{"formula": "gaseous Co(OMe)", "case": "name: methoxocobalt", "xc": "G0W0@ωB97X-D3(BJ)//ωB97X-D3(BJ)", "remark": "not checked against measurements; a ground state's spin is unsure; spin-contaminated", "binding energy of occupied level 1 (counted from the highest, with levels of like energy grouped) [eV]": 7.4, "binding energy of occupied level 2 (counted from the highest, with levels of like energy grouped) [eV]": 8.9, "binding energy of occupied level 3 (counted from the highest, with levels of like energy grouped) [eV]": 8.9, "binding energy of occupied level 4 (counted from the highest, with levels of like energy grouped) [eV]": 9.1, "binding energy of occupied level 5 (counted from the highest, with levels of like energy grouped) [eV]": 9.8, "binding energy of occupied level 6 (counted from the highest, with levels of like energy grouped) [eV]": 10.1}
{"formula": "gaseous ScI", "case": "name: scandium monoiodide", "xc": "G0W0@ωB97X-D3(BJ)//ωB97X-D3(BJ)", "remark": "not checked against measurements; a ground state's spin is unsure", "binding energy of occupied level 1 (counted from the highest, with levels of like energy grouped) [eV]": 6.6, "binding energy of occupied level 2 (counted from the highest, with levels of like energy grouped) [eV]": 7.0, "binding energy of occupied level 3 (counted from the highest, with levels of like energy grouped) [eV]": 9.3, "binding energy of occupied level 4 (counted from the highest, with levels of like energy grouped) [eV]": 10.2, "binding energy of occupied level 5 (counted from the highest, with levels of like energy grouped) [eV]": 19.8, "binding energy of occupied level 6 (counted from the highest, with levels of like energy grouped) [eV]": 37.5}
{"formula": "gaseous InF3(C2H4)", "case": "name: (ethylene)trifluoroindium", "xc": "G0W0@ωB97X-D3(BJ)//ωB97X-D3(BJ)", "binding energy of occupied level 1 (counted from the highest, with levels of like energy grouped) [eV]": 12.6}
{"formula": "gaseous ScCl3(C2H4)", "case": "name: trichloro(ethylene)scandium", "xc": "G0W0@ωB97X-D3(BJ)//ωB97X-D3(BJ)", "remark": "not checked against measurements", "binding energy of occupied level 1 (counted from the highest, with levels of like energy grouped) [eV]": 11.3, "binding energy of occupied level 2 (counted from the highest, with levels of like energy grouped) [eV]": 11.7, "binding energy of occupied level 3 (counted from the highest, with levels of like energy grouped) [eV]": 12.0, "binding energy of occupied level 4 (counted from the highest, with levels of like energy grouped) [eV]": 12.5, "binding energy of occupied level 5 (counted from the highest, with levels of like energy grouped) [eV]": 13.3, "binding energy of occupied level 6 (counted from the highest, with levels of like energy grouped) [eV]": 14.8}
{"formula": "gaseous Fe(PF3)2", "case": "name: bis(trifluorophosphine)iron", "xc": "G0W0@ωB97X-D3(BJ)//ωB97X-D3(BJ)", "remark": "not checked against measurements", "binding energy of occupied level 1 (counted from the highest, with levels of like energy grouped) [eV]": 7.3, "binding energy of occupied level 2 (counted from the highest, with levels of like energy grouped) [eV]": 7.8, "binding energy of occupied level 3 (counted from the highest, with levels of like energy grouped) [eV]": 8.2, "binding energy of occupied level 4 (counted from the highest, with levels of like energy grouped) [eV]": 8.7, "binding energy of occupied level 5 (counted from the highest, with levels of like energy grouped) [eV]": 9.1, "binding energy of occupied level 6 (counted from the highest, with levels of like energy grouped) [eV]": 12.2}
{"formula": "gaseous Fe(CO)3(thf)", "case": "name: tricarbonyl(tetrahydrofuran)iron", "xc": "G0W0@ωB97X-D3(BJ)//ωB97X-D3(BJ)", "remark": "not checked against measurements", "binding energy of occupied level 1 (counted from the highest, with levels of like energy grouped) [eV]": 6.6, "binding energy of occupied level 2 (counted from the highest, with levels of like energy grouped) [eV]": 6.9, "binding energy of occupied level 3 (counted from the highest, with levels of like energy grouped) [eV]": 7.4, "binding energy of occupied level 4 (counted from the highest, with levels of like energy grouped) [eV]": 7.9, "binding energy of occupied level 5 (counted from the highest, with levels of like energy grouped) [eV]": 8.3, "binding energy of occupied level 6 (counted from the highest, with levels of like energy grouped) [eV]": 11.7}
{"formula": "gaseous BCl2(dmp)", "case": "name: dichloro(3-dimethylaminopropyl)borane", "xc": "G0W0@ωB97X-D3(BJ)//ωB97X-D3(BJ)", "binding energy of occupied level 1 (counted from the highest, with levels of like energy grouped) [eV]": 10.0, "binding energy of occupied level 2 (counted from the highest, with levels of like energy grouped) [eV]": 10.2, "binding energy of occupied level 3 (counted from the highest, with levels of like energy grouped) [eV]": 10.7, "binding energy of occupied level 4 (counted from the highest, with levels of like energy grouped) [eV]": 10.9, "binding energy of occupied level 5 (counted from the highest, with levels of like energy grouped) [eV]": 12.1, "binding energy of occupied level 6 (counted from the highest, with levels of like energy grouped) [eV]": 12.6}
{"formula": "gaseous ScH(iPr)2", "case": "name: hydridodiisopropylscandium", "xc": "G0W0@ωB97X-D3(BJ)//ωB97X-D3(BJ)", "remark": "not checked against measurements", "binding energy of occupied level 1 (counted from the highest, with levels of like energy grouped) [eV]": 7.8, "binding energy of occupied level 2 (counted from the highest, with levels of like energy grouped) [eV]": 7.9, "binding energy of occupied level 3 (counted from the highest, with levels of like energy grouped) [eV]": 8.8, "binding energy of occupied level 4 (counted from the highest, with levels of like energy grouped) [eV]": 12.3, "binding energy of occupied level 5 (counted from the highest, with levels of like energy grouped) [eV]": 12.4, "binding energy of occupied level 6 (counted from the highest, with levels of like energy grouped) [eV]": 14.0}
{"formula": "gaseous AsF3", "case": "name: arsenic trifluoride", "xc": "G0W0@ωB97X-D3(BJ)//ωB97X-D3(BJ)", "binding energy of occupied level 1 (counted from the highest, with levels of like energy grouped) [eV]": 12.9, "binding energy of occupied level 2 (counted from the highest, with levels of like energy grouped) [eV]": 15.4, "binding energy of occupied level 3 (counted from the highest, with levels of like energy grouped) [eV]": 16.3, "binding energy of occupied level 4 (counted from the highest, with levels of like energy grouped) [eV]": 17.3, "binding energy of occupied level 5 (counted from the highest, with levels of like energy grouped) [eV]": 18.0}
{"formula": "gaseous BMe2(NSi2H6)", "case": "name: (disilylamino)dimethylborane", "xc": "G0W0@ωB97X-D3(BJ)//ωB97X-D3(BJ)", "binding energy of occupied level 1 (counted from the highest, with levels of like energy grouped) [eV]": 10.4, "binding energy of occupied level 2 (counted from the highest, with levels of like energy grouped) [eV]": 11.0, "binding energy of occupied level 3 (counted from the highest, with levels of like energy grouped) [eV]": 12.0, "binding energy of occupied level 4 (counted from the highest, with levels of like energy grouped) [eV]": 12.2, "binding energy of occupied level 5 (counted from the highest, with levels of like energy grouped) [eV]": 12.6, "binding energy of occupied level 6 (counted from the highest, with levels of like energy grouped) [eV]": 12.9}
{"formula": "gaseous CrF3", "case": "name: chromium trifluoride", "xc": "G0W0@ωB97X-D3(BJ)//ωB97X-D3(BJ)", "remark": "not checked against measurements", "binding energy of occupied level 1 (counted from the highest, with levels of like energy grouped) [eV]": 11.8, "binding energy of occupied level 2 (counted from the highest, with levels of like energy grouped) [eV]": 12.0, "binding energy of occupied level 3 (counted from the highest, with levels of like energy grouped) [eV]": 15.0, "binding energy of occupied level 4 (counted from the highest, with levels of like energy grouped) [eV]": 15.6, "binding energy of occupied level 5 (counted from the highest, with levels of like energy grouped) [eV]": 15.8, "binding energy of occupied level 6 (counted from the highest, with levels of like energy grouped) [eV]": 16.5}
{"formula": "gaseous As(OEt)3", "case": "name: triethoxyarsine", "xc": "G0W0@ωB97X-D3(BJ)//ωB97X-D3(BJ)", "binding energy of occupied level 1 (counted from the highest, with levels of like energy grouped) [eV]": 9.7, "binding energy of occupied level 2 (counted from the highest, with levels of like energy grouped) [eV]": 10.4, "binding energy of occupied level 3 (counted from the highest, with levels of like energy grouped) [eV]": 10.6, "binding energy of occupied level 4 (counted from the highest, with levels of like energy grouped) [eV]": 11.0, "binding energy of occupied level 5 (counted from the highest, with levels of like energy grouped) [eV]": 11.3, "binding energy of occupied level 6 (counted from the highest, with levels of like energy grouped) [eV]": 11.8}